Calculations on Mn3Fe4 [R3m] with PBEsol (remark: not the ground state) yield a density of states within about 0.2 eV of the Fermi level of 1.523 states/eV per atom and a spin polarisation near the Fermi level of -2.37 %.